orthorhombic cobalt nickel silicide (CoNi4Si10) (No. 71) (-3% biaxial strain in the (100) plane) was studied in DFT-PBEsol, where its maximum distance from Ni to its first-shell neighbors equals 2.327 angstrom and its relative change in the (100) interplanar spacing equals 2.676 %.

Within DFT-PBEsol, orthorhombic iron nickel boride (Fe3NiB2) (No. 42) is found to have a maximum distance from Ni to its first-shell neighbors of 2.665 angstrom.

Within DFT (r2SCAN), NiAl5 (C2/m) (+4.5% biaxial strain in the (001) plane) is found to have a maximum distance from Ni to its first-shell neighbors of 2.870 angstrom and a relative change in the (001) interplanar spacing of -3.842 %.

monoclinic intermetallic Ni3Al4 (No. 12) (+2% uniaxial strain along [010]) was studied in DFT-PBEsol, where its maximum distance from Ni to its first-shell neighbors equals 2.517 angstrom and its strain averaged over the two transverse directions equals -0.550 %.

Within DFT-PBEsol, monoclinic cobalt palladium nickel germanide (Co2PdNiGe4) (No. 6) (+1% uniaxial strain along [010]) is found to have a maximum distance from Ni to its first-shell neighbors of 2.885 angstrom and a strain averaged over the two transverse directions of -0.391 %.

Within DFT-PBE, monoclinic intermetallic Co3Pd2Ni3 (No. 6) (-1% biaxial strain in the (001) plane) is found to have a maximum distance from Ni to its first-shell neighbors of 2.655 angstrom and a relative change in the (001) interplanar spacing of 0.761 %.

monoclinic Ti2Ni2GeSi3 (No. 6) (-2% uniaxial strain along [100]) was studied in DFT-PBE, where its maximum distance from Ni to its first-shell neighbors equals 2.482 angstrom and its strain averaged over the two transverse directions equals 0.853 %.

Within DFT-PBE, monoclinic nickel platinum silicide (NiPt3Si4) (No. 6) (-1.2% biaxial strain in the (001) plane) is found to have a maximum distance from Ni to its first-shell neighbors of 2.889 angstrom and a relative change in the (001) interplanar spacing of 1.252 %.